According to ωB97X-D3(BJ), WO2Cl2(g) + (CH3)2NNH2(g) → WO2(CH3N(CH3)NH)Cl(g) + HCl(g) has a ΔS‡ (298 K, 1 bar, singlet path, vs. separated reactants) of -186.5 J/(mol K) and a ΔZPVE from the separated reactants to the singlet TS of -8.7 kJ/mol.